DFT (PBE) run on LaRe2Si2 in Imma finished: energy of formation = -0.5 eV per atom
r2SCAN+U run on Li7Mn2O9 in Cm finished: energy of formation = -1.9 eV per atom
HSE06+D3 run on PbBeF4 in Cmcm finished: energy of formation = -2.9 eV per atom
DFT (PBE) run on HfSeS in Pnma finished: energy of formation = -1.4 eV per atom
DFT (PBE) run on BaTaO2N in Pmma finished: energy of formation = -2.4 eV per atom
DFT (PBE) run on TbNiGa2 in Cmcm finished: energy of formation = -0.6 eV per atom
DFT (r2SCAN) run on B-Ta2O5 finished: energy of formation = -3.1 eV per atom [experiment: Ta2O5 (phase not stated): formation enthalpy = -489 kcal/mol (298 K)]
DFT (r2SCAN) run on Cs2Rh2Sn3O10 in C2/m finished: energy of formation = -1.6 eV per atom
DFT (r2SCAN) run on AcBiPo in I4/mmm finished: energy of formation = -1.2 eV per atom
DFT (r2SCAN) run on Mn2O2F in Imma finished: energy of formation = -2.3 eV per atom
DFT (r2SCAN) run on KNa2BO3 in Pmmn finished: energy of formation = -2.1 eV per atom
DFT (r2SCAN) run on (H3O)Na2(HSO4)(SO4)·H2O in P1 finished: energy of formation = -1.4 eV per atom [experiment: NaHSO4(H2O) (Cc): formation enthalpy = -339.2 kcal/mol (298 K)]